With DFT-PBEsol, we obtain for the hafnium platinum silicide HfPtSi (Imm2) a B_0 of 198 GPa.

With PET-MAD-S 1.6 (machine-learned potential), we obtain for Rb2AcYTe2S2 (P2/m) a B_0 of 31 GPa.

Calculations on Ca₂MoSeO₈ (I4̄) with DFT-r2SCAN yield a B_0 of 89 GPa.

Calculations on MgAg2GeO4 (I-4) with PET-MAD-S 1.6 (machine-learned potential) (remark: doubtful: the cell is unstable against strain in DFT) yield a B_0 of 101 GPa.

Calculations on MgTiRhIn intermetallic (F4̄3m) with DFT-PBEsol yield a B_0 of 131 GPa.

Calculations on LaYGaIn (F-43m) with PET-OMAD-S (machine-learned potential) yield a B_0 of 59 GPa.

Calculations on Hf2ZnC (P63/mmc) with PET-OMat-S (machine-learned potential) yield a B_0 of 121 GPa.

Calculations on HfZr₃SeTe₇ (Pm) with rVV10 yield a B_0 of 29 GPa.

Calculations on Ga3BN3As (P3m1) with MACE-MPA-0 (machine-learned potential) yield a B_0 of 119 GPa.

Calculations on MgRhNiIn intermetallic (F4̄3m) with DFT-HSE06 yield a B_0 of 136 GPa.

With DFT-PBEsol, we obtain for ordered Sc₀.₆₂₅Al₀.₃₇₅N (Pmmm) a B_0 of 221 GPa.

With PET-OMAD-S (machine-learned potential), we obtain for Sc2InN3 (Immm) a B_0 of 189 GPa.